AgKO (space group Cmme) by r²SCAN => net magnetic moment 0.00 μB/atom